DFT results

ordered Ga<sub>0.75</sub>Al<sub>0.25</sub>Sb in Cm, no. 8 / LAK / electron effective mass: 0.03 m_e
Ag<sub>2</sub>MgSiSeTe<sub>3</sub> in Cm, no. 8 / DFT (PBEsol) / electron effective mass: 0.10 m_e
Al<sub>5</sub>Sb<sub>3</sub>Se<sub>3</sub> in Pmm2, no. 25, uniaxially strained by +2.4% along [010], zero transverse strain / r²SCAN+D4 / electron effective mass: 0.23 m_e
RbZn2Br5 in C2, on the lattice of RbZn2I5 / DFT (r2SCAN) / electron effective mass: 0.46 m_e